Calculated properties

Task: estimate the r2SCAN result for Sn2MnLa6S14 (space group P3, no. 143).
Answer: phonon mean free path at 50% cumulative lattice thermal conductivity at 300 K (BTE, r2SCAN) 49.2 nm and τ_4ph⁻¹/τ_tot⁻¹ for heat-carrying modes (r2SCAN-BTE, T = 300 K) 5.2 %

Task: estimate the r2SCAN result for MnK2Se2 (space group Ibam, no. 72).
Answer: phonon mean free path at 50% cumulative lattice thermal conductivity at 300 K (BTE, r2SCAN) 15.4 nm and τ_4ph⁻¹/τ_tot⁻¹ for heat-carrying modes (r2SCAN-BTE, T = 300 K) 12.5 %

Q: What does r2SCAN+rVV10 give for SnIn2CdAs4 (space group I-42m, no. 121)?
A: The phonon mean free path at 50% cumulative lattice thermal conductivity at 300 K (BTE, r2SCAN) is 306.7 nm and the τ_4ph⁻¹/τ_tot⁻¹ for heat-carrying modes (r2SCAN-BTE, T = 300 K) is 24.1 %.

Task: estimate the r2SCAN result for Ga2Sc2La2O (space group I4/mmm, no. 139).
Answer: phonon mean free path at 50% cumulative lattice thermal conductivity at 300 K (BTE, r2SCAN) 80.5 nm and τ_4ph⁻¹/τ_tot⁻¹ for heat-carrying modes (r2SCAN-BTE, T = 300 K) 5.2 %